- gas-phase ion-pair formation e⁻ + TiCl3(NEt2) → TiCl3⁻ + NEt2⁺ (rearranged) + e⁻: B2GP-PLYP-D3(BJ)//ωB97X-D3(BJ) (remark: not checked against measurements) thermodynamic threshold energy at 0 K 6.50 eV
- proton bound to O at the head-to-tail 90° domain wall on (101) in tetragonal PbTiO3, charge +1, defect at (0.5, 0.5, 0) of the non-polar parent's cell, one defect per 89 Å² of wall: HSE06 on r²SCAN+rVV10 geometries (remark: not checked against measurements; the periodic cell distorts the wall's potential step; uncorrected for its images' field, which can attract the wall) binding energy of the defect to the domain wall, positive for attraction 0.137 eV, magnitude of the energy change of the defect from one domain to the other 0.045 eV
- molybdenum (Mo) in Im-3m, no. 229, free-standing (100) nanofilm (thickness 0.63 nm), 4 atomic layers: RPBE on rescaled r²SCAN geometries (remark: functionals differ widely on its moments) largest atomic moment, m_max 0.00 Bohr magnetons
- Nb on Mo's site beside an adatom of H in free-standing monolayer 2H-MoS2: r²SCAN+rVV10 (remark: the same atoms are lower as another defect; not checked against measurements) binding energy (positive = bound) for neutral pair from neutral constituents 1.49 eV
- non-crystalline SiO₂ bearing 4.1 fluorine atoms per nm², etch step (*O)SiF3 + HCl(g) → *OH + SiClF3(g) (HCl breaking the last Si-O back bond; once the site has reacted with 1 HF), at the Si that starts bonded to F at 1.56, F at 1.57, F at 1.57 and O at 1.61 Å, whose 1.61 Å bond breaks, 1.45 nm² cell: rev-vdW-DF2//r²SCAN+rVV10 (remark: not checked against measurements; one patch of a glass that a learned potential made; one site of one small amorphous model; the surface is metastable, as it has a lower form) energy of adsorption before reaction (negative = favourable) -0.16 eV, ΔE (separated reactants → separated products) 0.19 eV, reaction energy before product desorption (relative to isolated reactants) -0.09 eV, energy required to desorb the volatile reaction product 0.28 eV
- gaseous GeOI, name: iodooxogermanium: ωB97M-V//ωB97X-D3(BJ) (remark: spin-contaminated) weight of O-centered 2p orbitals in the vertical-ionization hole orbital 53 %, weight of I-centered 5p orbitals in the vertical-ionization hole orbital 20 %, weight of Ge-centered 4s orbitals in the vertical-ionization hole orbital 16 %, weight of Ge-centered 4p orbitals in the vertical-ionization hole orbital 8 %, RMS radius of the orbital vacated by vertical ionization 2.0 Å
- reaction Ru(EtCp)(dmpd)* → Ru(cyclo[C(CHCH3)CHCHCHCH])(dmpd)* + H* on Ru(0001) precovered with 1.3 (EtCp) per nm², 1.59 nm² cell, dmpd: 2,4-dimethylpentadienyl: rev-vdW-DF2 C–H distance in the transition state, breaking bond 1.42 Å, transition-state imaginary-mode wavenumber with immobile slab atoms, sign dropped 784 1/cm, q_Bader(ads) at the TS -0.20 e, zero-point energy contribution to the forward activation barrier -0.16 eV
- Si₃N₄-on-GaN heterostructure with (1-100) substrate orientation, N atom (bonded to 1 H at 1.02 Å and 3 Ga at 1.90 to 1.94 Å; 1.0 Å into the GaN from the interface) in a stack: r²SCAN ΔSCF on HSE06 geometries (remark: atoms' shifts narrowly missed their lab check; one small model of the interface) core-level shift (CLS) of N 1s from its mean binding energy at interior sites of the GaN 0.58 eV
- the Ta-terminated rock-salt TaN(111) / bcc W(110) junction, listed from the bottom up, matched at 5:6 surface cells, strained by up to 1%, each crystal's close-packed rows turned from the last one's by 19°: PBEsol + Landauer transport (remark: the same calculation in r2SCAN missed its lab check on sharp joins of pure metals; an idealized interface) specific resistance 1.67 fΩ m², average electron reflection probability R from the lower TaN side 76.4 %, mean electron reflectivity seen from the upper W 56.3 %, area-normalized Landauer conductance 0.3974 ×10¹⁵ S/m²
- O vacancy in the vicinity of the a-In₂O₃/a-HfO₂ interface, 6.5 Å into the amorphous In2O3 from interface 1, at a site bonded to 4 In: r2SCAN meta-GGA (remark: one site in one model; one charge is only metastable; the glass itself may hold the carrier; a lower structure may be missing; the same calculation in HSE06 missed its lab check) defect level (+2/0) above EV of a-In₂O₃ 1.66 eV
- CH2C(C)CH2 adsorbed on Al-terminated θ-CuAl2(001): rev-vdW-DF2 (remark: the surface itself rearranges) q_Bader(ads) -2.85 e, work function change upon adsorption at one adsorbate per 1.46 nm² 0.02 eV, upper end of the adsorbate's harmonic vibrational spectrum 3090 1/cm
- acetic acid adsorbed on amorphous InGaZnO4 with 6.9 OH per nm², coverage 0.86 per nm², intact: RPBE-D3//r²SCAN+rVV10 (remark: not checked against measurements; one small patch, and a learned potential made the glass; the surface is metastable, as it has a lower form) electronic adsorption energy ΔE_ads, exothermic negative -0.94 eV
- monoclinic HfO2(010) between TiN(001) electrodes, O atom (bonded to 1 Ti at 2.25 Å and 4 Hf at 2.27 to 2.50 Å; 2.2 Å into the monoclinic HfO2(010) from the electrode's outer plane) in a stack: r2SCAN meta-GGA (remark: one small model of the interface; the stack has a lower, rebuilt form) Bader charge on O in the ground state -1.42 e, screening charge (electrons gained) on the core-hole atom in bands within roughly 1 eV of EF 0.00
- Rh(CH3NC(CH2)NCH3) adsorbed on Si-terminated MnP-type RhSi(011) (axes b < a < c): rev-vdW-DF2 q_Bader(ads) -1.65 e, work function change upon adsorption at one adsorbate per 1.58 nm² -0.49 eV, upper end of the adsorbate's harmonic vibrational spectrum 3053 1/cm
- wurtzite GaN doped with 25% Lu on the cation sites, stress-free, one quasi-random Ga36Lu12N48 cell, single domain: r2SCAN meta-GGA (remark: not checked against measurements) piezoelectric coefficient e33 1.45 C m⁻², piezoelectric coefficient e31 -0.53 C m⁻², piezoelectric coefficient e15 -0.27 C m⁻², effective thin-film piezoelectric coefficient e31,f -1.17 C m⁻²
- Si-O bond-breaking step in wet etching of low-k SiCOH (modeled by the Si(CH₃)(OH)₂-OSiH₃ cluster) by HCl in water, 3 further explicit waters, etchant at 1 mol/L, its parts already together, associative path: PBE0-D3(BJ)/SMD//B3LYP-D4 (remark: this method missed its lab check; the change with temperature is unreliable) decadic logarithm of the Eyring–Polanyi rate per bond in s⁻¹ at 80 °C with the pre-formed etchant complex at 1 mol dm⁻³ -1.4